[MACE-MPA-0 (machine-learned potential)] TiRhCuGa (space group F-43m): lowest optical-branch frequency at the BZ center (negative for an imaginary mode) = 108.2 cm-1